formula	symmetry	case	method	remark	result	experiment
Au3In	Pm-3m	-	HSE06	doubtful: it includes the strain energy of another functional's geometry	E_form -0.13 eV/atom	-
Pt3Cu	I4/mmm	-	SOGGA	-	ρλ figure of merit for c-axis transport 9.499 10⁻¹⁶ Ω m²; energy difference ΔE with respect to the Cmmm phase 41.81 meV atom⁻¹	-
TaNb6Au	Pm-3	-	HSE06	-	polycrystalline longitudinal sound velocity 5.145 km s⁻¹; aggregate shear-wave velocity V_S 2.515 km s⁻¹; Debye temperature from elastic wave velocities 321.3 K	-
Hf2ZrSe4Te2	P3m1	2 GPa	rVV10	without LO-TO splitting	highest-frequency Γ mode without LO–TO splitting 241 cm⁻¹	-
NbRh2Pd	P4/mmm	-	HSE06	-	K_0 264 GPa	-
KNaMgTe2	I-4m2	-	HSE06	-	E_form -1.05 eV/atom	-
V3Mo5	P4/mmm	-1% biaxial strain in the (001) plane	r²SCAN	without LO-TO splitting	highest-frequency Γ mode without LO–TO splitting 309 cm⁻¹	-
ordered Cs0.25Rb0.75Te	Pm	-	PET-OMAD-S (machine-learned potential)	-	K_0 14 GPa	-
TiSiN2O	Cc	-	HSE06+BSE	-	exciton binding energy (lowest direct state) 0.775 eV; lowest bright exciton energy 2.995 eV; refractive index at λ = 589 nm from the Bethe–Salpeter equation 2.292	-
VMo	P4/nmm	-	PBEsol	-	Debye temperature from elastic wave velocities 445.7 K	-
VP2	C2/m	ε = +1.6% along [001], all other strain components zero	PBEsol	-	minimum optical phonon frequency ω_min at the Γ point (imaginary modes negative) 220.0 cm⁻¹	-
NbP2	C2/m	under biaxial strain of +0.5% in the (001) plane	HSE06	doubtful: the cell isn't fully relaxed	calculated energy gap 0.00 eV	-
CaNaSCl	R3m	-	rVV10	doubtful: the cell is unstable against strain in DFT	elastic constant C11 65.48 GPa; elastic constant C12 19.14 GPa; elastic constant C13 12.12 GPa; elastic constant C33 61.25 GPa; elastic constant C44 -6.84 GPa	-
SrBiF5	C2/c	-	SOGGA	-	directionally averaged hole effective mass (harmonic mean) 2.209 m_0	-
ZrAgGa	P-6m2	-	PBEsol	without LO-TO splitting	highest-frequency Γ mode without LO–TO splitting 219 cm⁻¹	-
ScSO	Cmce	-	PBEsol	-	cell volume per atom 13.7 A^3/atom	-
Ca3Al3Si2TaO14	P321	-	HSE06	-	E_form -3.15 eV/atom	-
Sc2Ir3Zn	P-3m1	-	HSE06	-	elastic constant C33 317.8 GPa; elastic constant C44 79.76 GPa; Poisson's ratio (Voigt–Reuss–Hill average) 0.303; polycrystalline longitudinal sound velocity 4.835 km s⁻¹; aggregate shear-wave velocity V_S 2.571 km s⁻¹; Debye temperature from elastic wave velocities 343.5 K	-
NbCo5	P-62m	-	PBEsol	-	magnetic moment 0.68 μ_B/atom	-
Cd2HgSe3	Cc	under biaxial strain of +1.5% in the (001) plane	MACE-MPA-0 (machine-learned potential)	-	minimum optical phonon frequency ω_min at the Γ point (imaginary modes negative) 26.31 cm⁻¹	-
In3GaAl2Sb6	Pmm2	-	optB88-vdW	doubtful: it includes the strain energy of another functional's geometry	E_form -0.13 eV/atom	-
ordered MgScMo0.5W0.5O4	C2/m	-	r2SCAN+D3(BJ)	not the ground state; doubtful: a reported test of magnetic order or of stability may not show what is said of it	magnetic moment 0.00 μ_B/atom	-
GaBAs2	R3m	under biaxial strain of +1% in the (10-10) plane	GLLB-SC	-	calculated direct band gap 0.470 eV	-
Al4NAs2Sb	I-4	-	vdW-DF3-opt2	-	cell volume per atom 20.4 A^3/atom	-
Ta4Au	Fmmm	under biaxial strain of -1% in the (010) plane	r²SCAN	-	longest Ta–neighbour distance in the first coordination sphere 3.398 Å; (010) out-of-plane strain 1.005 %	-
NaRbSeO4	I-4	-	SevenNet-l3i5 (machine-learned potential)	-	E_form -1.36 eV/atom	-
CaAg2Se2	I4/mmm	on the lattice of SrAg2Se2	r²SCAN	-	optical absorption threshold at 10 per micron 1.844 eV; reflectance at 589 nm 34.74 %; refractive index at a wavelength of 589 nm 3.574; absorption index k at 589 nm 0.993; refractive index at a wavelength of 193 nm 1.940; absorption index k at 193 nm 1.760	-
wurtzite CdS	P63mc	-	PBEsol	-	calculated energy gap 1.09 eV	band gap = 2.42 eV (hexagonal)
PdSn	P63/mmc	cell parameters taken from AuSn	r²SCAN	-	electron-phonon resistivity at 300 K 16.1 uOhm cm	-
BTaO4	I41/amd	-	PBEsol	-	K_0 292 GPa	-
Ti2FeIr2PdAl2	P-4m2	-	r²SCAN	-	density of electronic states g(E) within roughly 0.2 eV on either side of the Fermi level 0.423 states/eV per atom; spin polarization near the Fermi level 29.96 %; largest local magnetic moment (spin contribution) 1.619 Bohr magnetons	-
Pt3S2Se4	P-3m1	-	optB88-vdW	-	E_form -0.41 eV/atom	-